First-principles data

With r²SCAN, we obtain for an In atom (bonded to 6 O; 3.22 Å from the defect) at interstitial H (charge -1; as a hydroxyl; nearest metals Ga at 2.4 Å, Ga at 2.4 Å, Zn at 2.6 Å, Zn at 3.1 Å and Zn at 3.1 Å) in amorphous InGaZnO4 (remark: such values missed their lab check, which had only other elements; a learned potential made the glass; metals trap two of the electrons, and in HSE06 such forms are almost never as stable as charge +1; includes a lasting rearrangement of the glass; the sign means little, as η is near 1) a ¹¹⁵In NQCC (C_Q) of 162 MHz and an EFG asymmetry parameter η of 0.92.
Calculations on an In atom (bonded to 5 O at 2.04 to 2.55 Å) in In₂O₃ (amorphous) (undefected host, quenched structure no. 2) with r²SCAN (remark: such values missed their lab check, which had only other elements; a learned potential made the glass) yield a ¹¹⁵In NQCC (C_Q) of 300 MHz and an EFG asymmetry parameter η of 0.54.
With LAK on r2SCAN geometries, we obtain for an In atom (bonded to 6 O at 2.15 to 2.40 Å) in amorphous oxide with a metal composition of In:Ga:Zn = 3:1:1 (undefected host, quenched structure no. 1) (remark: such values missed their lab check, which had only other elements; a learned potential made the glass) a ¹¹⁵In NQCC (C_Q) of 159 MHz.
With HSE06 on r2SCAN geometries, we obtain for an In atom (bonded to 5 O; 2.07 Å from the defect) at an O vacancy (charge +2; the missing O was bonded to 4 In; nearest metals In at 2.1 Å, In at 2.3 Å, In at 2.6 Å, In at 2.7 Å and Zn at 3.0 Å) in amorphous In-Zn oxide (In:Zn = 1:1) (remark: such values missed their lab check, which had only other elements; a learned potential made the glass; includes a lasting rearrangement of the glass) a ¹¹⁵In NQCC (C_Q) of -320 MHz.
With LAK on r2SCAN geometries, we obtain for an In atom (bonded to 6 O; 3.96 Å from the defect) at an O vacancy holding one H (charge -1; as H on metal; the missing O was bonded to 1 In and 3 Ga; nearest metals In at 2.0 Å, Ga at 2.1 Å, Ga at 2.2 Å, Ga at 2.4 Å and Ga at 3.2 Å) in amorphous In-Ga oxide (In:Ga = 1:2) (remark: such values missed their lab check, which had only other elements; a learned potential made the glass; metals trap two of the electrons, and in HSE06 such forms are almost never as stable as charge +1; the sign means little, as η is near 1) a ¹¹⁵In NQCC (C_Q) of 212 MHz.
Calculations on an In atom (with a share of the trapped electrons; neighbours O at 2.20, 2.21, 2.31, 2.34 and 2.39 Å; nearest metal Zn at 2.95 Å; 2.98 Å from the defect) at interstitial H (charge -1; as a hydroxyl; nearest metals Zn at 2.4 Å, Zn at 2.4 Å, Zn at 2.5 Å, Ga at 2.8 Å and In at 3.0 Å) in amorphous oxide with a metal composition of In:Ga:Zn = 1:1:2 with r²SCAN (remark: such values missed their lab check, which had only other elements; a learned potential made the glass; it may ionize in a larger cell; metals trap two of the electrons, and in HSE06 such forms are almost never as stable as charge +1; the sign means little, as η is near 1) yield a ¹¹⁵In NQCC (C_Q) of -124 MHz and an EFG asymmetry parameter η of 0.95.
Calculations on an In atom (bonded to 5 O; 3.18 Å from the defect) at interstitial H (charge -1; as a hydroxyl; nearest metals Ga at 2.4 Å, Zn at 2.6 Å, Zn at 2.6 Å, In at 2.8 Å and Ga at 2.9 Å) in amorphous In-Ga-Zn oxide (In:Ga:Zn = 2:2:1) with r²SCAN (remark: such values missed their lab check, which had only other elements; a learned potential made the glass; it may ionize in a larger cell; metals trap two of the electrons, and in HSE06 such forms are almost never as stable as charge +1; the sign means little, as η is near 1) yield a ¹¹⁵In NQCC (C_Q) of 218 MHz and an EFG asymmetry parameter η of 0.90.
Calculations on an In atom (bonded to 5 O and 1 H; to 5 O without the defect; 2.03 Å from the defect) at interstitial H (charge -1; as H on metal; nearest metals In at 1.8 Å, In at 2.0 Å, Ga at 2.1 Å, In at 2.6 Å and In at 3.5 Å) in amorphous oxide with a metal composition of In:Ga:Zn = 4:2:3 with r²SCAN (remark: such values missed their lab check, which had only other elements; a learned potential made the glass; usually not the lowest form at this charge) yield a ¹¹⁵In NQCC (C_Q) of 141 MHz and an EFG asymmetry parameter η of 0.19.
Calculations on an In atom (bonded to 6 O at 2.05 to 2.35 Å) in amorphous In-Ga-Zn oxide (In:Ga:Zn = 3:1:2) (defect-free, quenched sample 6) with LAK on r2SCAN geometries (remark: such values missed their lab check, which had only other elements; a learned potential made the glass) yield a ¹¹⁵In NQCC (C_Q) of -289 MHz.
Calculations on an In atom (bonded to 6 O; 3.67 Å from the defect) at an O vacancy holding two H (charge 0; as two H on metals; the missing O was bonded to 3 In and 1 Zn; nearest metals In at 2.0 Å, In at 2.5 Å, Zn at 2.5 Å, In at 2.7 Å and In at 2.8 Å) in amorphous In-Ga-Zn oxide (In:Ga:Zn = 5:1:3) with LAK on r2SCAN geometries (remark: such values missed their lab check, which had only other elements; a learned potential made the glass; includes a lasting rearrangement of the glass) yield a ¹¹⁵In NQCC (C_Q) of -103 MHz.
With r²SCAN, we obtain for an In atom (with a share of the trapped electrons; neighbours O at 2.19, 2.24, 2.27, 2.29 and 2.40 Å; nearest metal In at 2.99 Å; 2.01 Å from the defect) at an O vacancy (charge 0; the missing O was bonded to 4 In; nearest metals In at 1.8 Å, In at 2.0 Å, In at 2.8 Å, In at 2.8 Å and In at 3.7 Å) in amorphous In-Zn-O with In:Zn = 5:1 (remark: such values missed their lab check, which had only other elements; a learned potential made the glass; the structure isn't a minimum in HSE06; it may ionize in a larger cell; includes a lasting rearrangement of the glass) a ¹¹⁵In NQCC (C_Q) of -193 MHz and an EFG asymmetry parameter η of 0.45.
With HSE06 on r2SCAN geometries, we obtain for an In atom (bonded to 4 O at 2.05 to 2.12 Å) in amorphous oxide with a metal composition of In:Ga:Zn = 2:1:1 (undefected host, quenched structure no. 5) (remark: such values missed their lab check, which had only other elements; a learned potential made the glass) a ¹¹⁵In NQCC (C_Q) of -342 MHz.